- tetragonal Cu2InPd2Sn [I4mm]: SevenNet-0 (machine-learned potential) enthalpy of formation -0.31 eV per atom
- Hf2CN [I41/amd], (101) surface, 8.1 Å film: rMS-RPBEl work function φ 2.10 eV
- tetragonal Au8NbTi [P4/m]: HSE net spin moment 0.14 μB per atom
- Mn2HfZr2S8 [C2/m]: HSE net spin moment 0.77 μB per atom
- cubic perovskite rubidium nickel fluoride, Fe on the Ni site (Fe_Ni), 1 in 6: AM05 (remark: doubtful: the moment doesn't fit the electron count, so bands are partly filled on this k-mesh) theoretical largest eigenvalue gap in the neighborhood of the Fermi level 0.897 eV, theoretical occupied-unoccupied gap 0.000 eV
- tetragonal CuGaTa4 [I422]: r2SCAN-L electronic density of states near the Fermi level (within about 0.4 eV) 0.702 states/eV per atom
- (100) tetragonal InPd2SnSr surface [P4/nmm], 4.7 Å film: GGA-PBEsol average nearest-neighbor distance 2.740 Å, height difference between the highest and lowest nuclei in the film 3.429 Å, shortest interatomic distance 2.643 Å
- Na2PtSe2 [Cmc21]: GGA-PBEsol enthalpy of formation -0.79 eV per atom
- (100) monoclinic GeO4Ti surface [C2/m], 14.0 Å film: HSE12s theoretical min. direct gap 4.228 eV
- tetragonal Al4HfNi2Zn [I4/mmm]: r²SCAN electronic density of states near the Fermi level (within about 0.4 eV) 0.363 states/eV per atom
- tetragonal Ge2La2Sc [P4/mbm]: HSE electronic density of states near the Fermi level (within about 0.2 eV) 0.568 states/eV per atom
- trigonal LaMgRu [P31m], neutral Ru vacancy (V_Ru) (next to 6 La and 3 Mg), 27-atom cell: r2SCAN+D3(BJ)-ATM electronic density of states near the Fermi level (within about 0.4 eV) 0.540 states/eV per atom
- hexagonal GePd2, Pb on the Pd site (Pb_Pd) (11-fold site), 8.33% Pb: LDA electronic density of states near the Fermi level (within about 0.4 eV) 0.333 states/eV per atom
- tetragonal ordered GaAs0.25Sb0.75 [P-4m2]: HSE theoretical largest eigenvalue gap in the neighborhood of the Fermi level 0.692 eV, theoretical occupied-unoccupied gap 0.692 eV [measured: GaAs0.25Sb0.75 (alloy, F-43m): band gap = 0.68 eV (polycrystal, 300 K, optical)]
- δ-Al3Pd2 [P-3m1], Ta on the Al site (Ta_Al) (6-fold site), 1 in 27: r²SCAN lattice parameter a 4.238 Å, cell parameter along the c axis 5.158 Å, mean distance between the dopant and its 6 nearest neighbours 2.611 Å, relative change in mean atomic volume 0.897 %
- CaAs2 [Pnma], (001) surface, 10.4 Å film: HSE (remark: doubtful: it includes the strain energy of another functional's geometry) E_surf 0.71 J/m^2
- Pt7Cu [Fm-3m], Sn substituting for Cu, 1 in 4: GGA-PBEsol (remark: doubtful) electronic density of states near the Fermi level (within about 0.4 eV) 1.074 states/eV per atom
- (001) tetragonal Pb3SeSn2Te4 surface [I4/mmm], 15.8 Å film: LDA E_surf 0.33 J/m^2
- PtCoGe, (010) film, about 9 Å thick (on the ordered crystal's own axes), with Ir for the outermost Co: r²SCAN work function φ 5.12 eV
- orthorhombic AsIn3P2 [Pmm2]: rSCAN theoretical largest eigenvalue gap in the neighborhood of the Fermi level 0.633 eV, theoretical occupied-unoccupied gap 0.633 eV
- rhombohedral Al2GaN5Sc2 [R3m], neutral Al vacancy (V_Al) (site 1 of 2), 40-atom cell: HSEsol theoretical largest eigenvalue gap in the neighborhood of the Fermi level 0.897 eV, theoretical occupied-unoccupied gap 0.000 eV
- tetragonal Al8PdTi2 [P4/mmm], neutral Ti antisite on the Pd site (Ti_Pd), 44-atom cell, from the pure elements: GGA-PBEsol (remark: doubtful) formation energy 2.76 eV
- tetragonal NTiV2 [P4/nmm]: HSE electronic density of states near the Fermi level (within about 0.4 eV) 0.546 states/eV per atom
- orthorhombic sodium triniobate [Pmmn]: HSE theoretical largest eigenvalue gap in the neighborhood of the Fermi level 4.142 eV, theoretical occupied-unoccupied gap 4.142 eV
- rhombohedral AlLuO6Y2 [R-3], neutral O vacancy (V_O), 30-atom cell: HSE theoretical largest eigenvalue gap in the neighborhood of the Fermi level 2.937 eV, theoretical occupied-unoccupied gap 1.942 eV
- monoclinic Mo2S5Se5W3 [Cm], ultrathin sheet, 1 layer: r2SCAN+D3(BJ) conduction-band effective mass 0.41 mₑ
- Mn5O8 [R-3m]: r²SCAN lattice parameter a 5.792 Å, cell parameter along the c axis 15.19 Å
- BaO4 [C2/c]: r²SCAN (remark: doubtful) shortest interatomic distance 1.298 Å
- RuCu5 [C2/m]: HSE electronic density of states near the Fermi level (within about 0.4 eV) 0.306 states/eV per atom
- HgGaAlS3Se [P1], Tl substituting for Hg, 1 in 5: DSH theoretical largest eigenvalue gap in the neighborhood of the Fermi level 1.358 eV, theoretical occupied-unoccupied gap 0.776 eV, total spin magnetic moment of the cell 1 Bohr magnetons, largest local magnetic moment (spin contribution) 0.221 Bohr magnetons
- rhombohedral Al3Ga3InN7 [R3m]: HSE theoretical largest eigenvalue gap in the neighborhood of the Fermi level 2.268 eV, theoretical occupied-unoccupied gap 2.268 eV
- trigonal AsSn2Te [P-3m1], P on the Te site (P_Te) (site 2 of 2), 1 in 9: GGA-PBEsol electronic density of states near the Fermi level (within about 0.4 eV) 0.457 states/eV per atom